diamond cubic Si, Zr interstitial defect, charge +1, spin 3/2, about Td symmetry, nucleus: Si with 4 Si at 2.35 to 2.36 Å, 8.06 Å from the atom with the most spin, mean of 24 alike; DD-PBE0 on HSE06 geometries; atomic spin population (Voronoi partitioning) 0.005 electrons
monoclinic HfO2 in P21/c, F on O's site next to N on O's site, charge -1, spin 1/2, on the O site with 4 Hf at a mean 2.20 Å and the O site with 3 Hf at a mean 2.08 Å, about C1 symmetry, nucleus: Hf with 7 O at 2.04 to 2.24 Å, 3.53 Å from the atom with the most spin; r2SCAN on HSE06 geometries; atomic spin population (Voronoi partitioning) 0.013 electrons
4H-SiC in P63mc, vacancy of C next to a vacancy of Si, 4H polytype, charge -1, spin 1/2, on the quasi-cubic site of C and the quasi-cubic site of Si, about Cs symmetry, nucleus: Si with 4 C at 1.81 to 1.91 Å, 3.67 Å from the atom with the most spin, mean of 2 alike; r2SCAN on HSE06 geometries; atomic spin population (Voronoi partitioning) 0.001 electrons